Simulation summary

compound	space group	system	measured	functional	remark	work function φ [eV]
Pd3S2	R32, no. 155	(0001) face, 10.3 Å film	-	LDA	-	5.61
Ag2V3S6Te	P-62m	(10-10) surface, 9.4 Å film	-	PBEsol	-	4.57
Cu4ScP2	-	(11-20) film, about 8 Å thick (on the ordered crystal's own axes), with Co for the outermost Cu	-	r²SCAN	doubtful	4.38
Nb5Cr4Fe	P4/mmm	(110) surface, 6.5 Å film	-	r2SCAN+rVV10	-	4.58
AuNb2	-	(100) film, about 8 Å thick, with Ta for the outermost Nb	-	r²SCAN	-	3.82
Ag2CaGe2	I4/mmm, no. 139	(1 0 0) face, 6.4 Å film	-	PBEsol	-	4.09
Zr3S2Se3Te	Cm	sheet, 2 layers	-	LDA	-	5.44
Ni2AuSn4	R-3m	(11-20) surface, 8.4 Å film	-	HSE06	-	4.60
Ta2WTiC4	-	(100) film, about 9 Å thick	-	r²SCAN	-	3.64
Y2TeSe	P4mm	(110) surface, 8.7 Å film	-	PBEsol	-	2.89
MoVPtSe6	-	sheet	-	HSE06	-	5.70
MgRh2	P63/mmc	(10-10) surface, 8.8 Å film	-	rev-vdW-DF2	-	4.43
PdLaGeP	P4/nmm, no. 129	(1 0 0) face, 6.2 Å film	-	r²SCAN	-	3.65
InCuAgAu	P3m1, no. 156	(11-20) face, 6.0 Å film	-	HSE06	-	4.38
RuNbP	Pnma, no. 62	(0 1 0) face, 7.4 Å film	-	HSE06	-	4.42
CuMg2	Fddd, no. 70	(0 1 0) face, 4.5 Å film	-	BEEF-vdW	-	3.76
MnNiS4	-	As substituting for S (next to 1 Mn and 2 Ni) in a sheet, 1 in 24	-	PBEsol	doubtful	5.60
Ga4InIr5	P4/mmm, no. 123	(1 1 0) face, 4.2 Å film	-	vdW-DF2	-	4.81
CuAu2	-	(001) film, about 11 Å thick, with Pd for the outermost Au	-	HSE06	doubtful	4.98
NiFe3Mn	I4mm, no. 107	(1 1 0) face, 9.8 Å film	-	PBEsol	doubtful	4.88
Ga3Ba2Si	P-6m2, no. 187	(11-20) face, 4.3 Å film	-	r2SCAN+SOC	-	2.92
rhenium trioxide	P6/mmm, no. 191	(10-10) face, 12.3 Å film	ReO3 (Pm-3m): work function = 6.75 eV (film, polycrystalline)	PBEsol	-	6.45
NbRh4Al5	P4/mmm	(110) surface, 8.3 Å film	-	HISS	doubtful: the k-mesh, or the interpolation on it, may be too coarse	4.60
Sc4GaAlN2	P-6m2	(11-20) surface, 4.8 Å film	-	HSE06	-	3.14